According to PBE+D3(BJ), ScBiSTe2 [R3m] has a ΔHf of -0.9 eV atom⁻¹.
At the GGA-PBE level, rhombohedral LaAlO3 [R-3c] shows a ΔHf of -3.3 eV atom⁻¹. Experiment gives it a formation enthalpy of -1801.6 kJ/mol (perovskite, 298 K).
According to AM05, CSi3O8 [P3m1] has a ΔHf of -2.1 eV atom⁻¹.
At the vdW-DF-cx level, La2CH2 [I-4m2] shows a ΔHf of -0.1 eV atom⁻¹.
At the DFT-LDA level, LiGaO2 [P4/mmm] shows a ΔHf of -2.1 eV atom⁻¹.
According to DFT-LDA, InLiO2 [P4/mmm] (remark: doubtful: it includes the strain energy of another functional's geometry) has a ΔHf of -1.6 eV atom⁻¹.
At the r²SCAN level, GaB5P6 [Cm] (remark: doubtful: it includes the strain energy of another functional's geometry) shows a ΔHf of -0.3 eV atom⁻¹.
At the GGA-PBE level, Zr2CSi [Pmm2] shows a ΔHf of -0.3 eV atom⁻¹.
According to PET-OMAD-S (machine-learned potential), WHfSSe3 [P3m1] (remark: doubtful: it includes the strain energy of another functional's geometry) has a ΔHf of -0.9 eV atom⁻¹.
At the WC level, Zr2PdNi [P4/mmm] shows a ΔHf of -0.5 eV atom⁻¹.
According to r²SCAN, CuCoTi2 [P4/mmm] has a ΔHf of -0.2 eV atom⁻¹.
According to GGA-PBE, Zr2HfSr3O9 [P4/mmm] has a ΔHf of -3.3 eV atom⁻¹.
At the DFT-LDA level, NbFeS4 [P-6m2] shows a ΔHf of -0.9 eV atom⁻¹.
According to MACE-MPA-0 (machine-learned potential), LiMgGa2Ge2 [P3m1] has a ΔHf of -0.1 eV atom⁻¹.
At the DFT-LDA level, NbSn3Te8 [P-6m2] (remark: doubtful: it includes the strain energy of another functional's geometry) shows a ΔHf of -0.1 eV atom⁻¹.
At the GGA-PBE level, ordered Hf0.75Ti0.25N [Pm-3m] shows a ΔHf of -1.7 eV atom⁻¹.
At the GGA-PBE level, Pd2Si [Fm-3m] shows a ΔHf of -0.6 eV atom⁻¹. Experimentally, Pd2Si (P-62m) has a formation enthalpy of -0.828 eV/atom (298 K).
At the DFT-LDA level, rock-salt ZnS (remark: doubtful: it includes the strain energy of another functional's geometry) shows a ΔHf of -0.6 eV atom⁻¹. Experimentally, ZnS (cubic, F-43m) has a formation enthalpy of -205.2 kJ/mol (298 K).
At the PBE+D3(BJ) level, ReMo3S5Se3 [P3m1] shows a ΔHf of -0.7 eV atom⁻¹.
At the GGA-PBEsol level, ZrBaS2F2 [P4mm] shows a ΔHf of -2.5 eV atom⁻¹.
At the revPBE level, ordered Na1.5Li1.5Sb [P3m1] (remark: doubtful: it includes the strain energy of another functional's geometry) shows a ΔHf of -0.5 eV atom⁻¹.
At the r²SCAN level, ordered Si0.5Ge0.5 [P6_3/mmc] (remark: doubtful: it includes the strain energy of another functional's geometry) shows a ΔHf of 0.5 eV atom⁻¹.
According to r²SCAN, Al3As2Sb [I-4m2] has a ΔHf of -0.5 eV atom⁻¹.
According to MACE-MPA-0 (machine-learned potential), LiScO2 [P-6m2] has a ΔHf of -3.0 eV atom⁻¹.